Simulation summary

* C6H8N6O4 (P-1): r2SCAN+rVV10 NN H–N separation 1.01 Å, NN C–H separation 1.09 Å, NN O–N separation 1.23 Å, NN C–O separation 1.24 Å, NN C–N separation 1.33 Å